NbWMo2Te8 in P-6m2 / SCAN+rVV10 / near-Fermi-level density of states (DOS, window half-width ≈ 0.4 eV) 0.328 states/eV per atom
Ti2Cu3Al3 in Pmmm / GGA-PBEsol / near-Fermi-level density of states (DOS, window half-width ≈ 0.4 eV) 0.723 states/eV per atom